## substitutional N at the O site in a-InGaZnO with In:Ga:Zn = 3:2:1, mean over sites
HSE06 hybrid DFT results
remark: a learned potential made the glass; not checked against measurements, and a related check on crystals missed
ε(+1/−1) − E_v: 1.55 eV

## baddeleyite-type HfO2, Se_O center, on the O site with 4 Hf neighbours at a mean 2.20 Å, net spin 0 μB at charge +4 and 1 μB at charge +3, in a metastable form at charge +3
DD-r²SCAN results
remark: it has rearranged away from the named sites; one charge is never the lowest (negative U); an unsure charge correction
ε(+4/+3) − E_v: 2.99 eV
E_c − ε(+4/+3): 3.59 eV

## Ti on Mo's site beside a vacancy of S in free-standing monolayer 2H-MoS2
HSE06 hybrid DFT results
remark: such values missed their lab check
ε(+1/0) − E_v: -0.02 eV
E_c − ε(+1/0): 2.24 eV
(+1/0) transition level referenced to vacuum: -6.39 eV
ε(0/−1) − E_v: 1.01 eV
E_c − ε(0/−1): 1.21 eV
(0/-1) transition level referenced to vacuum: -5.37 eV

## ZrO2 (P42/nmc), As on Zr's site
r²SCAN with HSE06 band edges results
remark: the host's gap may be too narrow; this method missed its lab check
ε(+1/−1) − E_v: 3.39 eV
E_c − ε(+1/−1): 2.32 eV

## α-Si3N4 (P31c, trigonal), Pd_Si center, on the 6c site with 4 N neighbours at a mean 1.74 Å
G0W0 from r²SCAN + r²SCAN relaxation energies results
remark: less sure for a partly filled d or f shell; an unsure finite-size correction; a charge may not be stable; the host's gap may be too narrow; not converged with the cell's size; not checked against measurements
ε(−3/−4) − E_v: 4.96 eV

## Si, B_i center, net spin 1 μB at charge 0 and 0 μB at charge -1
r2SCAN meta-GGA results
remark: one charge is never the lowest (negative U); this method missed its lab check
ε(0/−1) − E_v: 0.59 eV
E_c − ε(0/−1): 0.18 eV
lab value: Si (Fd-3m): defect level below the conduction band = 0.45 eV (for B, interstitial, acceptor, (0/-), negative U), defect level below the conduction band = 0.45 eV (for B, interstitial B, acceptor (-/0), negative-U, two-electron emission, DLTS)

## AlN, Zn_Al center, net spin 2 μB at charge +1 and 1 μB at charge 0
DD-r²SCAN results
ε(+1/0) − E_v: 0.56 eV
E_c − ε(+1/0): 6.08 eV

## single O atom adsorbed on free-standing pentagonal PdSe2 monolayer
dielectric-dependent range-separated hybrid r²SCAN results
remark: a charge is only barely stable; such values missed their lab check
ε(0/−1) − E_v: 2.72 eV
E_c − ε(0/−1): 0.08 eV
(0/-1) transition level referenced to vacuum: -3.58 eV

## low quartz (SiO2), Ir_i center, net spin 1 μB at charge 0 and 0 μB at charge -1
r2SCAN meta-GGA results
remark: this method missed its lab check
ε(0/−1) − E_v: 4.23 eV
E_c − ε(0/−1): 2.38 eV

## HfZrO4 (Pc, monoclinic), nearest-neighbor V_O–V_O pair, an ordered alloy, in its lowest form at each charge
r2SCAN meta-GGA results
remark: the pair may not be bound; its two charges lie on unlike sites or axes; not checked against measurements
ε(+4/+2) − E_v: 2.91 eV
linear pressure coefficient of ε(+4/+2) − E_VBM: -6 meV/GPa
d[E_C − ε(+4/+2)]/dP: 19 meV/GPa

## GaN, H_N center
r²SCAN with HSE06 band edges results
remark: the host's gap may be too narrow
ε(+2/0) − E_v: 2.17 eV
E_c − ε(+2/0): 1.04 eV

## sinoite (Si2ON2), Ru_Si center
r²SCAN with HSE06 band edges results
remark: less sure for a partly filled d or f shell; a charge may not be stable; the carriers may be the host's own; the host's gap may be too narrow
ε(+2/+1) − E_v: 0.24 eV
E_c − ε(+2/+1): 6.38 eV

## P_S–V_S complex with the vacancy across the layer in free-standing monolayer 2H-WS2
HSE06 hybrid DFT results
remark: such values missed their lab check
ε(+1/0) − E_v: -0.03 eV
E_c − ε(+1/0): 2.39 eV
(+1/0) transition level referenced to vacuum: -6.14 eV
ε(0/−1) − E_v: 0.98 eV
E_c − ε(0/−1): 1.38 eV
(0/-1) transition level referenced to vacuum: -5.13 eV

## 2H-WSe2 (P63/mmc), Sb on W's site
HSE06 hybrid DFT results
remark: a charge may not be stable; this method missed its lab check
ε(−1/−2) − E_v: 1.43 eV
E_c − ε(−1/−2): 0.08 eV

## monoclinic As2Se3 (P21/c, monoclinic), Zn_i center
r²SCAN+rVV10 with HSE06 band edges results
remark: a lower state may be missing
ε(+2/0) − E_v: 1.18 eV
E_c − ε(+2/0): 0.81 eV

## 4H-SiC, Mo_Si center, on the quasi-cubic site of Si, net spin 2 μB at charge 0 and 3 μB at charge -1
DD-r²SCAN results
remark: the spin is unsure
ε(0/−1) − E_v: 3.25 eV
E_c − ε(0/−1): 0.25 eV

## GaAl7N8 (Cm), B on N's site, an ordered alloy, on the 4b site with 3 Al + 1 Ga neighbours at a mean 1.90 Å
HSE06 hybrid DFT results
remark: the host's gap may be too narrow
ε(+1/0) − E_v: 1.74 eV
E_c − ε(+1/0): 3.49 eV
ε(0/−1) − E_v: 2.71 eV
E_c − ε(0/−1): 2.52 eV
ε(−1/−2) − E_v: 3.58 eV
E_c − ε(−1/−2): 1.65 eV

## Mo-site Pd in free-standing 2H-MoTe2 single layer
dielectric-dependent range-separated hybrid r²SCAN results
remark: the defect holds the carrier little better than the perfect sheet does; such values missed their lab check
ε(−1/−2) − E_v: 1.85 eV
E_c − ε(−1/−2): 0.05 eV
(-1/-2) transition level referenced to vacuum: -3.55 eV

## hexagonal CdSe, Si_i center
DD-RSH-CAM results
remark: a lower state may be missing; spin-orbit coupling matters here, and is left out; this method missed its lab check
ε(+2/0) − E_v: 1.86 eV
E_c − ε(+2/0): 0.24 eV

## nitrogen incorporated in place of oxygen in an amorphous InGaZnO4 network quenched at 3 kelvin per picosecond, at an O site originally bonded to Ga at 1.84 Å, In at 2.06 Å, In at 2.12 Å
HSE06 hybrid DFT results
remark: a learned potential made the glass; not checked against measurements, and a related check on crystals missed; one site in one model
ε(+1/−1) − E_v: 1.65 eV

## zinc-blende GeSi (F-43m), Ca on Si's site
HSE06 hybrid DFT results
remark: not converged with the cell's size
ε(+1/0) − E_v: 0.22 eV
E_c − ε(+1/0): 0.87 eV

## adsorbed O atom on suspended monolayer GeS with the puckered, black-phosphorus-like structure
HSE06 hybrid DFT results
remark: one charge is never the lowest in HSE06 (negative U); an unsure charge correction; such values missed their lab check
ε(−1/−2) − E_v: 1.88 eV
E_c − ε(−1/−2): 0.58 eV
(-1/-2) transition level referenced to vacuum: -3.72 eV

## α-Al2O3 (R-3c, rhombohedral), S_O center, net spin 1 μB at charge +5 and 0 μB at charge +4
DD-r²SCAN results
remark: it has rearranged away from the named sites; an unsure charge correction
ε(+5/+4) − E_v: 2.07 eV
E_c − ε(+5/+4): 8.08 eV

## rutile GeO2 (P42/mnm), interstitial Si
r²SCAN with HSE06 band edges results
remark: a lower state may be missing; an unsure finite-size correction; the host's gap may be too narrow; the carriers probably lie mostly on the host's atoms
ε(+4/+2) − E_v: 2.71 eV
E_c − ε(+4/+2): 1.05 eV

## wurtzite CdS, N_S center
r²SCAN+rVV10 with HSE06 band edges results
remark: this method missed its lab check
ε(0/−1) − E_v: 0.64 eV
E_c − ε(0/−1): 1.59 eV

## V_Se in free-standing phosphorene-like (puckered) monolayer GeSe
HSE06 hybrid DFT results
remark: an unsure charge correction; such values missed their lab check
ε(+2/+1) − E_v: -0.30 eV
E_c − ε(+2/+1): 2.21 eV
(+2/+1) transition level referenced to vacuum: -5.42 eV
ε(−1/−2) − E_v: 1.52 eV
E_c − ε(−1/−2): 0.38 eV
(-1/-2) transition level referenced to vacuum: -3.59 eV

## ScAl7N8 (Cm, monoclinic), Ta_i center, an ordered alloy
DD-RSH-CAM results
remark: a lower state may be missing; spin-orbit coupling matters here, and is left out; less sure for a partly filled d or f shell; this method missed its lab check
ε(+1/0) − E_v: 4.65 eV
E_c − ε(+1/0): 1.36 eV
ε(0/−2) − E_v: 5.13 eV
E_c − ε(0/−2): 0.88 eV